[r2SCAN ΔSCF on r2SCAN+rVV10 geometries] hydroxyl-terminated wurtzite ZnO(0001) with bridging OH at a surface density of 5.6 nm⁻², surface O atom (bonded to H and 2 Zn; 0.2 Å above the adsorbate-free surface's top heavy atom) beside intact adsorbed EtSH, coverage 0.92 per nm² (remark: its lab check passed, but had no case like this; the slab has an unscreened polarization field; at best metastable, as a reacted form is lower; a bond of the surface opens): final-state component of the O 1s CLS (referenced to the substrate line) = 1.04 eV
[PBEsol ΔSCF on HSE06 geometries] SiO₂ layer on the (11̄00) surface of GaN, O atom (bonded to 2 Si at 1.66 to 1.85 Å and 1 Ga at 1.93 Å; 4.0 Å from the defect's centre; 0.5 Å into the amorphous SiO2 from the interface) at an O vacancy (charge +2; 1.4 Å into the amorphous SiO2 from the interface) in a stack (remark: atoms' shifts narrowly missed their lab check; one small model of the interface): final-state contribution to the O 1s core-level shift relative to the same atom without the defect = -0.20 eV